{"compound": "RbBa4Sb3O", "space_group": "I4/mcm, No. 140", "system": "+2% biaxial strain in the (001) plane", "method": "DFT (PBE)", "strain normal to the (001) plane [%]": -1.172}